First-principles data

[DFT-r2SCAN] GdTlNa2Cl6 (010) (space group P21): surface energy σ = 0.19 J/m^2
[DFT-r2SCAN] NiPrGe2 (110) (space group Cmcm), NM calculation: surface energy σ = 1.21 J/m^2
[r²SCAN+U] V3BaO8 (10-1) (space group P21/m): surface energy σ = 0.49 J/m^2
[r²SCAN+rVV10] Cd2Ge2As3P (201) (space group C2): surface energy σ = 0.79 J/m^2
[DFT-r2SCAN] Fe3Ni12Ge (space group P4/mmm), (001) surface: surface energy σ = 2.08 J/m^2
[r²SCAN+rVV10] CdAl4As4S (space group R3m), (11-20) surface: surface energy σ = 0.88 J/m^2
[DFT-r2SCAN] dinickel silicide (30-32) (space group P-62m), NM calculation: surface energy σ = 2.06 J/m^2
[DFT-r2SCAN] HfIn2O5 (013) (space group Pnma): surface energy σ = 0.85 J/m^2
[r²SCAN+rVV10] SnAg2K2Se4 (001) (space group P2/c): surface energy σ = 0.38 J/m^2
[DFT-r2SCAN] PdPt8 (space group I4/mmm), (100) surface: surface energy σ = 1.90 J/m^2
[DFT-r2SCAN] CuCo3Dy3 (021) (space group Cmcm): surface energy σ = 1.26 J/m^2
[r²SCAN+rVV10] Al16Pd7Ti6 (110) (space group Fm-3m): surface energy σ = 1.84 J/m^2
[DFT-r2SCAN] In3Y5Ca (10-11) (space group P63/mcm): surface energy σ = 1.06 J/m^2
[r²SCAN+U] VTiO4 (101) (space group C2221): surface energy σ = 0.70 J/m^2
[DFT-r2SCAN] NiScB2 (210) (space group Pnma), NM calculation: surface energy σ = 2.12 J/m^2
[DFT-r2SCAN] ZnNi8Si2 (011) (space group Immm), NM calculation: surface energy σ = 2.15 J/m^2